Task: estimate the scalar-relativistic CCSD(T) result for the Kr–Au pair (neutral atoms, isolated) (lowest state found, E(AB) − E(A) − E(B)) (remark: not checked against measurements).
Answer: interaction energy (0.5 Å apart) 3356.0 eV, interaction energy (0.6 Å apart) 1789.5 eV, interaction energy (0.7 Å apart) 1037.0 eV, interaction energy (0.8 Å apart) 629.6 eV, interaction energy (0.9 Å apart) 387.7 eV and interaction energy (1 Å apart) 241.2 eV

Q: What does a collision-limit estimate on PBE0-D3(BJ) with Lindemann falloff give for the gas-phase reaction Cu(hfac)2 → Cu(CF3C(O)CHCO)(hfac) + CF3 (hfac: hexafluoroacetylacetonate) (remark: not checked against measurements)?
A: The log10 of an upper bound on the rate constant in s⁻¹ (300 °C, in 100 Pa of N2) is -6.5.

Task: estimate the RPBE result for W at the [1-210](20-21) STGB in hcp Ru (tilt axis [1-210], boundary plane (20-21)) (0.72 nm² per solute atom) (remark: the same calculation in r2SCAN missed its lab check).
Answer: segregation energy from a substitutional site in bulk Ru (negative if bound) (most stable site) -0.19 eV

Task: estimate the binary-encounter-Bethe (BEB) theory on Hartree-Fock orbitals with an ωB97M-V threshold result for gaseous Si(OEt)4 (name: tetraethoxysilane (TEOS)) (remark: not checked against measurements).
Answer: total electron-impact ionization cross section at 12 eV 0.365 Å², total electron-impact ionization cross section at 15 eV 2.12 Å², total electron-impact ionization cross section at 20 eV 7.78 Å², total electron-impact ionization cross section at 30 eV 17.4 Å², total electron-impact ionization cross section at 50 eV 26.3 Å² and total electron-impact ionization cross section at 70 eV 28.9 Å²

Q: What does r2SCAN+rVV10 give for Ta(NtBu)(NEt2)3 adsorbed on fluorinated monoclinic ZrO2(-111), with 18.0 F per nm² (0.56 intact molecules per nm²) (remark: the surface is metastable, as it has a lower form; a bond of the surface opens)?
A: The deformation energy of the surface is 2.42 eV, the deformation energy of the adsorbate is 1.08 eV, the interaction energy of the deformed adsorbate and surface is -5.16 eV and the nonlocal dispersion term of the adsorption energy is -0.80 eV.

Q: What does HSE06-D3(BJ)//r2SCAN+rVV10 give for the etch step (*Si)Ge(OH)3 → *Si(OH) + Ge(OH)2(g) (Ge(OH)2 leaving) on Si(111) covered by 1 ML H (one per top Si atom) (periodic surface cell, 1.15 nm² in area) (remark: r2SCAN+rVV10 missed its lab check on barriers)?
A: The activation barrier is 1.17 eV and the reverse barrier (from the adsorbed products) is 1.03 eV.

Q: What does HISS give for Sn substituting for Ga, with H added, near the a-HfO2/a-InGa3Zn2O8 interface (within non-crystalline InGa3Zn2O8, 1.4 Å from interface no. 1) (remark: one site in one model; a metastable level in HSE06; the glass itself may hold the carrier; the passivant doesn't stay bonded at the defect; the same calculation in HSE06 missed its lab check)?
A: The transition level above valence band of amorphous InGa3Zn2O8 (+1/0) is 3.59 eV.

Q: What does transition-state theory on r2SCAN+rVV10 give for Si(NCO)4 adsorbed on a-SiO2 with an OH site density of 4.1 sites/nm² (in-plane cell area 1.45 nm², pressure of the gas 10 Pa) (remark: not checked against measurements; one patch of a glass that a learned potential made; the reference surface relaxed to a lower form; the slab has a lower form)?
A: The log10 of the equilibrium fractional coverage by the intact molecule, ignoring reactions (250 °C) is -5.7.